DFT (r2SCAN) predicts that Cu2Si [Fm-3m, No. 225] (in the Cu2Ge lattice) has a density of electronic states g(E) within roughly 0.2 eV on either side of the Fermi level of 0.380 states/eV per atom and an average v_F of 10.58 10⁵ m/s.